Simulation summary

HISS gives a substitutional S impurity at the O site paired with H at an interstitial site in monoclinic HfO$_{2}$ [P2$_{1}$/c, #14] (on O bonded to 3 Hf at 2.08 Å on average, magnetization 0 μB per cell at charge +1 and 1 μB per cell at charge 0) (remark: one charge is never the lowest (negative U); such values missed their lab check) a vertical photoionization energy (electron release from charge 0) of 1.54 eV.
HISS gives a substitutional In impurity at the Al site in alpha-Al$_{2}$O$_{3}$ [R$\bar{3}$c, #167] (spin state with total moment 0 μB for defect charge 0 and 1 μB for defect charge -1) (remark: one charge is never the lowest (negative U); such values missed their lab check) a vertical photoionization energy (electron release from charge -1) of 2.86 eV and a vertical emission energy if radiative (hole capture at charge -1) of 6.59 eV.
HISS gives a substitutional Y impurity at the Zr site paired with a vacant O site in hafnium zirconium oxide (HfZrO$_{4}$) [Pc, #7] (on the O sublattice with 1 Hf and 2 Zr neighbours, average bond length 2.11 Å, total magnetization 1 μB for q = -2 and 0 μB for q = -3) (remark: one charge is never the lowest (negative U); the pair isn't bound at some charges; such values missed their lab check) a vertical photoionization energy (electron release from charge -3) of 1.46 eV.
HSE06 hybrid DFT gives a substitutional vanadium impurity at the Ti site in anatase (TiO$_{2}$) (spin state with total moment 1 μB for defect charge +2 and 0 μB for defect charge +1) (remark: the same atoms are lower as another defect; the host also self-traps holes; such energies were too low in their lab check) a vertical photoionization energy (hole release from charge +2) of 2.14 eV.
HISS predicts that a substitutional C impurity at the O site paired with a vacant O site in β-Ga$_{2}$O$_{3}$ (O sites with 3 Ga ligands, mean bond length 1.91 Å, and 4 Ga ligands, mean bond length 2.01 Å, net spin moment 1 μB when the charge is +1 and 0 μB when it is 0, metastable geometry at charge 0) (remark: one charge is never the lowest (negative U); such values missed their lab check) has a vertical photoionization energy (electron release from charge 0) of 2.17 eV.
r2SCAN meta-GGA gives a substitutional Sc impurity at the Ga site paired with a N self-interstitial in alpha-GaN (spin state with total moment 1 μB for defect charge 0 and 0 μB for defect charge -1) (remark: such energies were too low in their lab check) a vertical photoionization energy (electron release from charge -1) of 1.42 eV and a vertical emission energy if radiative (hole capture at charge -1) of 0.95 eV.